With PBEsol, we obtain for ordered Ga0.5Al0.5Sb [#160] (+2% equibiaxial strain in (0001), other strain components zero) an elastic strain energy of 8.655 meV/atom and an average in-plane stress (tensile positive) of 2.338 GPa. Calculations on rutile tin(IV) oxide (uniaxially strained by -1.5% along [001]) with LDA yield an elastic strain energy of 2.798 meV/atom and a uniaxial stress σ (positive in tension) of -5.142 GPa. Calculations on InGa5As6 [#156] (uniaxially strained by -1% along [0001]) with PBE+D3(BJ) yield an elastic strain energy of 0.934 meV/atom and a uniaxial stress σ (positive in tension) of -1.238 GPa. Calculations on InGaZnO4 [R3m] (+1.5% biaxial strain in the (0001) plane, other dimensions held) with PET-OMAD-S (machine-learned potential) yield an elastic strain energy of 5.930 meV/atom and an average in-plane stress (tensile positive) of 5.256 GPa. With MACE-MPA-0 (machine-learned potential), we obtain for CoFe2 [Fmmm] (-3% biaxial strain in the (001) plane) an elastic strain energy of 28.19 meV/atom and an average in-plane stress (tensile positive) of -13.45 GPa. Calculations on Li2TaNbO6 [#148] (under uniaxial strain of +3% in the [11-20] direction, other dimensions fixed) with MACE-MPA-0 (machine-learned potential) yield an elastic strain energy of 7.945 meV/atom and a uniaxial stress σ (positive in tension) of 7.538 GPa. With r²SCAN+D3(BJ)-ATM, we obtain for chalcopyrite CuGaTe2 [I-42d] (+1.6% biaxial strain in the (001) plane, other dimensions held) an elastic strain energy of 5.067 meV/atom and an average in-plane stress (tensile positive) of 1.842 GPa. Calculations on ordered Mg0.5Zn0.5O [#166] (-2.4% (0001) biaxial strain) with PBE yield an elastic strain energy of 13.13 meV/atom and an average in-plane stress (tensile positive) of -8.920 GPa. With CHGNet 0.3.0 (machine-learned potential), we obtain for HfCo2Si [#123] (under uniaxial strain of +1% in the [110] direction, other dimensions fixed) (remark: doubtful: it relaxed to a cell whose proportions differ from the given one's by over 8%) an elastic strain energy of 1.042 meV/atom and a uniaxial stress σ (positive in tension) of 2.486 GPa. With LDA, we obtain for Mg3As2 (trimagnesium diarsenide) [#224] (+1.6% (001) biaxial strain) an elastic strain energy of 3.844 meV/atom and an average in-plane stress (tensile positive) of 1.675 GPa. Calculations on YSc5N6 [#47] (-2% (001) biaxial strain) with PBEsol yield an elastic strain energy of 14.41 meV/atom and an average in-plane stress (tensile positive) of -9.862 GPa. With CHGNet 0.3.0 (machine-learned potential), we obtain for NdS [Fm-3m] (+2.4% uniaxial strain along [001], other dimensions held) an elastic strain energy of 5.689 meV/atom and a uniaxial stress σ (positive in tension) of 3.026 GPa. With SevenNet-0+D3(BJ) (machine-learned potential), we obtain for In2Ga2SSe3 [#156] (uniaxially strained by -1% along [11-20]) an elastic strain energy of 0.468 meV/atom and a uniaxial stress σ (positive in tension) of -0.574 GPa. Calculations on TaNbC [P2/m] (-1% biaxial strain in the (001) plane) with PET-OMat-S (machine-learned potential) yield an elastic strain energy of 3.868 meV/atom and an average in-plane stress (tensile positive) of -4.410 GPa. Calculations on Ga4P3N [#8] (+2.4% (010) biaxial strain) with SevenNet-l3i5 (machine-learned potential) yield an elastic strain energy of 9.220 meV/atom and an average in-plane stress (tensile positive) of 3.270 GPa. With MS2, we obtain for MgGeN2 (magnesium germanium nitride) [#156] (-1.5% (0001) biaxial strain) an elastic strain energy of 6.204 meV/atom and an average in-plane stress (tensile positive) of -5.226 GPa. Calculations on ordered In0.5Al0.5As [#156] (uniaxially strained by +3.6% along [0001]) with PET-OMAD-S (machine-learned potential) yield an elastic strain energy of 10.33 meV/atom and a uniaxial stress σ (positive in tension) of 3.631 GPa. Calculations on chalcopyrite magnesium silicon nitride [#122] (+0.75% (001) biaxial strain) with MACE-MPA-0 (machine-learned potential) yield an elastic strain energy of 0.548 meV/atom and an average in-plane stress (tensile positive) of 1.071 GPa. Calculations on ordered GaAs0.8Sb0.2 [#8] (uniaxially strained by +1.5% along [010]) with PBEsol yield an elastic strain energy of 1.674 meV/atom and a uniaxial stress σ (positive in tension) of 1.492 GPa. Calculations on ferroelectric orthorhombic zirconium(IV) oxide (uniaxially strained by +1.5% along [010]) with rigid-ion Morse (force field) yield an elastic strain energy of 3.253 meV/atom and a uniaxial stress σ (positive in tension) of 6.151 GPa. With r2SCAN, we obtain for ordered Si0.5Sn0.25Ge0.25 [#157] (-3% equibiaxial strain in (0001), other strain components zero) an elastic strain energy of 27.60 meV/atom and an average in-plane stress (tensile positive) of -6.541 GPa. Calculations on Mn2Fe5 [#166] (under uniaxial strain of +4.5% in the [0001] direction, other dimensions fixed) with MEAM (force field) yield an elastic strain energy of 17.35 meV/atom and a uniaxial stress σ (positive in tension) of 9.736 GPa. With PET-OMat-S (machine-learned potential), we obtain for a sheet of ordered GaSe0.25S0.75 (uniaxial strain εyy = -0.8%, y in-plane and ⊥ shortest lattice vector) an elastic strain energy of 0.393 meV/atom and a uniaxial stress as force per unit width (positive for tension) of -0.538 N/m. Calculations on FeTi2S4 [#12] (+2% (001) biaxial strain) with SevenNet-0 (machine-learned potential) yield an elastic strain energy of 2.446 meV/atom and an average in-plane stress (tensile positive) of 0.830 GPa.